Compound & Space group & Case & Functional & Remark & Result \\
\hline
(101) face of α-cristobalite (SiO$_{2}$) bearing 4.9 single silanols (≡Si–OH) per square nanometre & - & reaction La-O-H* + ZnEt2 → La-O-ZnEt* + C2H6 (next cycle's ligand exchange; following O-H* + LaCp3 → O-La(C5H5)2* + CpH and then O-La(C5H5)2* + H2O → O-La(C5H5)(OH)* + CpH and then O-La(C5H5)(OH)* + H2O → O-La(OH)2* + CpH; the grafted La is bonded to two O and two OH of the surface), 1.63 nm² cell & transition-state theory on HSE06-D3(BJ)//r²SCAN+rVV10 & r2SCAN+rVV10 missed its lab check on barriers; a higher saddle may lie on the way; other bonds change too; the starting surface has a lower form & log_10 k(100 °C) for barrier crossing by the adsorbed reactant (k in s⁻¹) 6.1; log_10 k(200 °C) for barrier crossing by the adsorbed reactant (k in s⁻¹) 7.5; log_10 k(300 °C) for barrier crossing by the adsorbed reactant (k in s⁻¹) 8.5; log_10 k(400 °C) for barrier crossing by the adsorbed reactant (k in s⁻¹) 9.2 \\
cubic aluminum arsenide & - & H$_\text{i}$, net spin 1 μB at charge 0 and 0 μB at charge -1 & HISS & one charge is never the lowest (negative U); such values missed their lab check & vertical photoluminescence energy for electron capture at charge 0 0.71 eV; vertical optical transition energy for hole ionization at q = 0 1.67 eV \\
reaction Cu(hfac)2* + H* → Cu(hfac)* + Hhfac* on Al/Cu-terminated η2-CuAl(001) (axes b < c < a) & - & Hhfac: hexafluoroacetylacetone (enol), hfac: hexafluoroacetylacetonate & harmonic transition-state theory on optB88-vdW//rev-vdW-DF2 & the same calculation in rev-vdW-DF2 missed its lab check on barriers & log₁₀(k$_{1}$/s⁻¹), forward step, per site with θ = 1 for each adsorbed reactant, T = 200 °C -4.5; log₁₀(k$_{1}$/s⁻¹), forward step, per site with θ = 1 for each adsorbed reactant, T = 300 °C -1.3; log₁₀(k$_{1}$/s⁻¹), forward step, per site with θ = 1 for each adsorbed reactant, T = 400 °C 0.9; common logarithm of the rate constant of the back reaction in s⁻¹ per site, at 300 °C and unit coverages -8.5 \\
amorphous InZnO_x (In/Zn = 2/1) & - & O atom (bonded to 2 In and 1 Zn at 1.86 to 2.10 Å), defect-free, quenched sample 6 & r²SCAN with semicore states & such values missed their lab check; a learned potential made the glass & nuclear quadrupole coupling constant C_Q of ¹⁷O 4.56 MHz \\
bare In$_{0.5}$Ga$_{0.5}$As(110) following chlorine adsorption, 16.5 × 10¹⁴ cm⁻² Cl added & - & 1.46 nm² cell & r²SCAN+rVV10 & a rebuilt layer, which a real surface needn't reach; the alloy is an ordered stand-in; this method missed its lab check on level shifts & E$_{v}$ of the slab's upper half relative to E$_{vac}$ -7.30 eV; lowest empty level of the top half of the slab, measured from vacuum -6.00 eV \\
Ru(0001) slab with an ordered (2×2) overlayer of O adatoms in threefold hcp positions (¼ monolayer) & - & F atom (bonded to C) of intact adsorbed CF, coverage 0.99 per nm² & PBEsol ΔSCF on r²SCAN+rVV10 geometries & its lab check passed, but had no case like this; at best metastable, as a reacted form is lower & F 1s binding energy (referenced to the Fermi level, calibrated to one measured line) 685.76 eV \\
the reaction N2H4* → 2 NH2* on Mo(110) precovered with 1.1 C6H6 per nm² & - & 1.75 nm² cell & RPBE//rev-vdW-DF2 & - & activation barrier relative to the adsorbed reactant 0.36 eV; E$_{TS}$ − E(separately adsorbed products) 3.05 eV \\
Si(111), with one OH on each top Si atom & - & reaction O-H* + AlMe3 → O-AlMe2* + CH4 (first ligand exchange), 1.15 nm² cell & rev-vdW-DF2//r²SCAN+rVV10 & not checked against measurements; includes a rearrangement after desorption & desorption energy of the gas-phase product -0.21 eV \\
MgZnO$_{2}$(Pmc21):In_Mg 12.5%, 2.6×10²¹ cm⁻³ & - & ordered alloy, periodic array of neutral dopants, at the undoped r2SCAN lattice, no spin-orbit coupling & r2SCAN & not checked against measurements & host-core-aligned shift of the valence band maximum (VBM) with doping -0.069 eV; Bloch spectral weight of the VB edge 96 %; projection of the VBM state onto In 0.5 %; CBM shift upon doping, with host-core alignment -0.507 eV; fraction of spectral weight preserved at the conduction band edge 93 %; atom-projected weight of In at the conduction band edge E$_{C}$ 17 % \\
amorphous In-Ga-Zn oxide (In:Ga:Zn = 1:3:6) & - & 15 O atoms (those within 4 Å of the defect) at an O vacancy holding one H (charge +1; as H on metal; the missing O was bonded to 1 Ga and 3 Zn; nearest metals Zn at 1.6 Å, Ga at 2.3 Å, Zn at 2.5 Å, Ga at 3.0 Å and Zn at 3.2 Å) & r2SCAN & not checked against measurements; a learned potential made the glass; without the cell's charged background, about 0.2 eV higher per unit of positive charge & average initial-state O 1s BE shift vs. the same atoms in the defect-free cell 0.03 eV \\
V monomer on Pd(111) & - & - & PBEsol & functionals disagree on its spin & shortest distance to an Pd atom at the most stable adsorption site 2.19 angstrom; adsorption height at the most stable site, measured from the clean surface's topmost atom 1.35 angstrom; Bader charge in the ground-state adsorption site 1.04 e; Hirshfeld spin moment (absolute value) of the adsorbed atom at its global-minimum adsorption site 0.00 Bohr magnetons; hcp-site energy referenced to the fcc site -0.021 eV \\
Ta & P42/mnm & Ag migration by the interstitial mechanism & optB86b-vdW on r²SCAN geometries & not checked against measurements; a lower path may be missing & solution energy at the highest saddle point, relative to bulk Ag 5.15 eV \\